DFT results

1. Ge substituting for one Ir atom at a depth of 0.8 Å in Si-terminated IrSi(011), axes b < a < c, Ge relaxes off the site: r²SCAN+rVV10 on rescaled rev-vdW-DF2 geometries (remark: the same calculation in rev-vdW-DF2 missed its lab check on pure metals; metastable, as the impurity lies lower away from the site; reference state: a whole plane shifted sideways, so it may depend on the slab's size) segregation energy relative to the equivalent site 3.5 Å below the surface (negative if this site is favored) -1.01 eV